First-principles data

Within r2SCAN, the 11 O atoms (those within 4 Å of the defect) at interstitial H (charge -1; as H on metal; nearest metals Ga at 1.5 Å, Ga at 2.5 Å, Ga at 2.6 Å, Zn at 3.2 Å and Ga at 3.4 Å) in low-density a-InGaZnO4 (ρ = 5.53 g/cm³) (remark: not checked against measurements; a learned potential made the glass; usually not the lowest form at this charge; includes a lasting rearrangement of the glass; without the cell's charged background, about 0.2 eV higher per unit of positive charge) is found to have a mean initial-state O 1s binding-energy shift (relative to the same atoms without the defect) of -0.18 eV.